Calculated properties

Task: estimate the LAK on r2SCAN geometries result for a Ga atom (bonded to 4 O; 4.00 Å from the defect) at an O vacancy (charge 0; the missing O was bonded to 2 Ga and 2 Zn; nearest metals Ga at 1.5 Å, Ga at 1.6 Å, Zn at 2.5 Å, Zn at 3.3 Å and Zn at 3.6 Å) in amorphous InGaZnO4 of low density (5.24 g/cm³) (remark: such values missed their lab check; a learned potential made the glass).
Answer: ⁷¹Ga quadrupole coupling C_Q (eQV_zz/h) 21.9 MHz

Q: What does B2GP-PLYP-D3(BJ)//ωB97X-D3(BJ) give for the gas-phase dissociative electron attachment e⁻ + ZnPh2 → ZnPh⁻ + Ph (remark: not checked against measurements)?
A: The thermochemical threshold at 0 K is 2.48 eV.

Q: What does r2SCAN+rVV10 give for the etch reaction CuO(s) + 2 HCOOH(g) → Cu(HCOO)2(g) + H2O(g) of CuO (bulk) [P21/c] (remark: r2SCAN+rVV10 distorts this crystal's cell)?
A: The overall ΔE per removed atom is 0.80 eV.

Task: estimate the r2SCAN+rVV10 result for Br2 adsorbed on hydroxylated α-Al2O3(0001), with 15.3 bridging OH per nm² (coverage 0.73 per nm², intact).
Answer: total Bader charge summed over the adsorbate atoms, net of nuclear charge -0.16 e and vacuum energy level shift on adsorption 0.81 eV

Task: estimate the ωB97M-V//ωB97X-D3(BJ) result for the gas-phase silylation Ti(N(CH3)2)3Cp + SiH4 → Ti(N(CH3)2)2(SiH3)Cp + HN(CH3)2.
Answer: Eckart tunneling correction factor for the highest transition state at 100 °C 1.3, Eckart tunneling correction factor for the highest transition state at 200 °C 1.2, Eckart tunneling correction factor for the highest transition state at 300 °C 1.1 and Eckart tunneling correction factor for the highest transition state at 400 °C 1.1

Q: What does PBE0-D3(BJ)//ωB97X-D3(BJ) give for the gas-phase dissociative electron attachment e⁻ + SiCl3(OtBu) → SiCl3⁻ + OtBu (remark: not checked against measurements)?
A: The thermochemical threshold at 0 K is 2.02 eV.

Q: What does r2SCAN meta-GGA give for an O atom (bonded to 4 In at 2.12 to 2.24 Å) in amorphous In2O3 (defect-free, quenched sample 3) (remark: such values missed their lab check; a learned potential made the glass)?
A: The ¹⁷O QCC (C_Q) is 2.50 MHz and the asymmetry parameter of the nuclear quadrupole interaction is 0.44.

Task: estimate the r2SCAN + a wind-force scattering model result for the exchange of a host Hf atom with a neighboring Hf vacancy in HfSi [Pnma] (3.33 Å jump with fractional vector -0.35, 0.5, 0.25) (remark: this method missed its lab check; its sign is often wrong in transition metals).
Answer: electron-wind coefficient K = Z*_wind ρ for current along the jump (negative for a push along the electron flow) -87 μΩ·cm, wind effective valence times resistivity, K, for current flow parallel to a (negative sign for a wind force along the electron flow) -73 μΩ·cm and electron-wind force coefficient K, Z_wind × ρ, b-axis current (minus sign means driven along the electron flow) -115 μΩ·cm

Task: estimate the rev-vdW-DF2 result for the reaction AlH(iPr-amd)* → AlH* + iPr-amd* on Co(0001) (iPr-amd: N,N'-diisopropylacetamidinate).
Answer: transition-state Al–N bond length for the bond being broken 2.72 Å, magnitude of the TS imaginary frequency with the slab atoms held fixed 74 1/cm, transition-state net Bader charge of the adsorbate 0.26 e and zero-point energy correction to the forward activation energy -0.01 eV

Task: estimate the r2SCAN meta-GGA result for Sb incorporated on the Si sublattice in alpha-quartz SiO2 [P3221] (net spin 1 μB at charge 0 and 0 μB at charge -1, in a metastable form at charge 0) (remark: such values missed their lab check).
Answer: lattice relaxation energy in charge state 0, starting from the relaxed structure of charge state -1 1.30 eV, Huang–Rhys factor for lattice relaxation after the charge-state change -1 → 0, evaluated in charge state 0 49, 1D effective phonon energy ħΩ, charge 0, 0/-1 CCD 21 meV, lattice relaxation energy in charge state -1, starting from the relaxed structure of charge state 0 1.48 eV, Huang–Rhys factor for lattice relaxation after the charge-state change 0 → -1, evaluated in charge state -1 46 and 1D effective phonon energy ħΩ, charge -1, 0/-1 CCD 27 meV

Q: What does transition-state theory with Eckart tunneling on PW6B95-D3(BJ)//ωB97X-D3(BJ) give for TaCl5 + HI → TaCl4I + HCl (gas-phase protonolysis) (remark: the same calculation in ωB97M-V missed its lab check on rates)?
A: The log10 of the high-pressure-limit rate constant (cm³ molecule⁻¹ s⁻¹) at 100 °C is -16.7, the log10 of the high-pressure-limit rate constant (cm³ molecule⁻¹ s⁻¹) at 200 °C is -15.9, the log10 of the high-pressure-limit rate constant (cm³ molecule⁻¹ s⁻¹) at 300 °C is -15.4 and the log10 of the high-pressure-limit rate constant (cm³ molecule⁻¹ s⁻¹) at 400 °C is -15.0.

Task: estimate the RPBE on rescaled r2SCAN geometries result for a free-standing (0001) slab, 0.9 nm thick, of Pd2Si [P-62m] (5 atomic layers, both faces Pd/Si-terminated and cut 1.75 Å above the next Pd/Si layer, 300 K, current along [11-20]) (remark: not checked against measurements).
Answer: G_ball/W 3.69 G₀/nm, ballistic Landauer conductance per cross-sectional area G/A 0.315 ×10¹⁵ S/m², ballistic G/A as a fraction of the bulk value 0.879 and σ/σ_bulk (same constant τ) 0.843

Q: What does RPBE on rescaled rev-vdW-DF2 geometries give for O out-diffusion at the Co/Si-terminated CoSi(100) surface (1.3 O atoms/nm², from its most stable site 2.15 to 4.3 Å deep to that up to 2.15 Å deep) (remark: not checked against measurements; a lower route may have been missed)?
A: The Ea (overall, without ZPE) is 0.76 eV.

Q: What does rev-vdW-DF2 give for SiHF2 adsorbed on Rh(111) (remark: this method missed its lab check)?
A: The reaction energy to form it from the gases HF, SiH4 and H2 is -3.56 eV.

Q: What does rev-vdW-DF2//r2SCAN+rVV10 give for the reaction HfCl4 → HfCl3* + Cl* at a full inhibitor layer of diethyl sulfide (bound by Et2S → C4H9S* + ½ H2; 2.7 per nm²) on clean Cu(111) surface (1.48 nm² cell) (remark: not checked against measurements; a higher saddle may lie on the way; the inhibitors move aside, over an unknown barrier)?
A: The transition-state energy relative to the separated reactants is -0.38 eV, the activation barrier from the adsorbed state is 0.33 eV and the shift of the transition-state energy by the inhibitor, inhibited less uninhibited surface, each at its best site is 0.26 eV.

Task: estimate the r2SCAN meta-GGA result for F bound to the Ru vacancy in Ru2Al3 [I4/mmm] (F next to 5 Al, including the vacancy's formation, F taken from F2 gas, removed Ru referred to the pure element) (remark: not checked against measurements).
Answer: E_sol (no ZPE) -0.78 eV and solution energy E_sol including zero-point energy -0.77 eV

Task: estimate the r2SCAN+rVV10 result for monoclinic Hf0.5Zr0.5O2, space group P21/c, doped with strontium (6.25% of cation sites) and containing 3.12% compensating oxygen vacancies (stress-free, one quasi-random Hf15Zr15Sr2O62 cell) (remark: not checked against measurements).
Answer: Hill average of the bulk modulus, KH 162 GPa and G_VRH 90 GPa

Task: estimate the ωB97M-V//ωB97X-D3(BJ) result for the gas-phase dissociative electron attachment e⁻ + Sn(nBu)Cl3 → SnCl3⁻ + nBu (remark: not checked against measurements).
Answer: thermochemical threshold at 0 K -1.22 eV

Task: estimate the rev-vdW-DF2 result for the surface reaction CH2C(C)C(ads) + O(ads) → CHC(C)C(ads) + OH(ads) on Ru(10-15) (remark: not checked against measurements).
Answer: reaction energy with each species adsorbed separately 1.02 eV

Task: estimate the ωB97M-V/SMD//B3LYP-D4 with 12 explicit outer waters result for aqueous [Cd(C2H4O7P2)(H2O)4]²⁻ (octahedral, singlet, ligand bound by 2 phosphoryl O, protonated at alcohol O; ligand, in any protonation state: 1-hydroxyethane-1,1-diphosphonate).
Answer: total charge on the outer waters from IAO population analysis -0.71 e

Q: What does HSE06-D3(BJ)//r2SCAN+rVV10 give for the reaction NH2* + imidazole → N2C3H3* + NH3 on amorphous Si3N4 with 4.3 NH2 and 4.3 NH per 100 Å² of surface (1.16 nm² cell) (remark: r2SCAN+rVV10 missed its lab check on barriers; its edge-sharing tetrahedra may be unusually reactive; one patch of a glass that a learned potential made; other bonds change too; the slab has a lower form)?
A: The activation barrier from the adsorbed state is 1.71 eV and the transition-state energy relative to the separated reactants is 0.68 eV.

Q: What does r2SCAN meta-GGA give for the Ni adatom on Si-terminated fluorite NiSi2(111) (ideal cut, lowest-energy termination) (remark: this method missed its lab check on pure metals' adatoms; which defect holds an off-stoichiometry is unsure; a lower path may exist; this ideal face wouldn't be stable in equilibrium)?
A: The E_f + Em, stoichiometric, 300 °C is 3.12 eV.

Task: estimate the DD-RSH-CAM result for Bi incorporated on the Al sublattice in AlN (remark: spin-orbit coupling matters here, and is left out).
Answer: (2+/1+) double donor level above the valence band 2.62 eV, (2+/1+) double donor level below the conduction band 3.78 eV, (1+/0) donor level above the valence band 3.34 eV and (1+/0) donor level below the conduction band 3.06 eV

Q: What does r2SCAN meta-GGA give for monoclinic ZrO2, space group P21/c, doped with magnesium (9.38% of cation sites) and containing 4.69% compensating oxygen vacancies (stress-free, one quasi-random Zr29Mg3O61 cell) (remark: not checked against measurements; a more distorted form of the stress-free polar phase is lower)?
A: The total energy relative to the ferroelectric orthorhombic phase (Pca21) is -42.7 meV per formula unit.